Computed values

Compound & System & Theory & Remark & Result \\
\hline
first intermediate species in the splitting of the Ti–O linkage of TiF3–OTi(OH)3 (a molecular cluster model of TiO2) by HF attack in water & 3 further explicit waters, etchant at 1 mol/L, a path on which the metal first binds the new group; at this point: with the bond whole and a new group other than water on the metal & B3LYP-D4/C-PCM & - & length of the Ti–O bond to the leaving group 1.799 angstrom \\
amorphous In-Zn oxide (In:Zn = 1:5) & metal with a share of the trapped electrons at an O vacancy holding one H (charge -1; with two electrons trapped on metals) & LAK ΔSCF on r²SCAN geometries & not checked against measurements; a learned potential made the glass; most sites may ionize in a larger cell; some sites include a lasting rearrangement of the glass; most sites are probably less stable than at charge +1 & In 3d binding energy shift scatter (1σ, 10 sites where the selected atom is In) 0.13 eV; Zn 2p binding energy shift scatter (1σ, 22 sites where the selected atom is Zn) 0.35 eV \\
2D SnGeSeTe sheet with the SnS prototype structure, Ge and Se on the upper face and Sn and Te on the lower face & structural relaxation initialized in a polar state & HSE06 on r²SCAN+rVV10 geometries & not checked against measurements; another form is lower than the polar one & in-plane 2D electric polarization 389 pC/m; out-of-plane electrostatic potential difference Δφ, vacuum above minus below -0.343 V; effective charge per metal atom averaged over the polar displacement 4.7 e \\
(101)-oriented alpha-cristobalite SiO2 with 4.9 Q3 Si-OH surface sites per nm² & band of the bend of OH bonded to Si and Zn (one mode per cell) at the reacting site before the step Zn-O-H* + Hf(NMe2)4 → Zn-O-Hf(NMe2)3* + HNMe2 (earlier: ZnMe2 binds at O-H and loses Me as CH4, then H2O replaces the grafted group's Me with OH, releasing CH4), computational cell 1.6 nm² in area & rev-vdW-DF2 & not checked against measurements & out-of-plane IR intensity per cell 22 km/mol \\
dissociation of adsorbed 1,3-cyclohexadiene into adsorbed cyclo[CH2CHCHCHCHCH] and adsorbed H on Cu(111) & chd: 1,3-cyclohexadiene & rev-vdW-DF2 & not checked against measurements & ΔE_rxn (species adsorbed separately) 0.03 eV \\
amorphous Ga-Zn oxide (Ga:Zn = 1:1) & O atom (bonded to 2 Ga and 1 Zn at 1.81 to 1.89 Å), defect-free, quenched sample 3 & r²SCAN with semicore states & such values missed their lab check; a learned potential made the glass & C_Q(¹⁷O) 5.20 MHz \\
uncoated wurtzite-phase ZnO (10-10) & ordered monolayer of the thiol C11H24S (R-SH → RS* + H*, R = undecyl, H* on a surface anion) & BEEF-vdW on rev-vdW-DF2 geometries & not checked against measurements; a small difference, which magnifies errors & grafting energy per additional molecule between grafting densities of 2.98 and 3.98 nm⁻² (negative = favourable) -2.0 eV; grafting energy per additional molecule between grafting densities of 3.98 and 4.47 nm⁻² (negative = favourable) -1.6 eV \\
fourth transition state in the aqueous cleavage of the Si-O bond of SiF3-OHf(OH)3 (a cluster model of a silicate of Hf) by water (helped by H3PO4) & 3 further explicit waters, etchant at 1 mol/L, associative path; at this point: H transfer & ωB97M-V/SMD//B3LYP-D4 & - & Wiberg bond index of the Si–O bond to the leaving group 0.41; intrinsic atomic orbital partial charge on the central silicon atom 1.94 e; IAO atomic charge on the departing O atom -0.79 e \\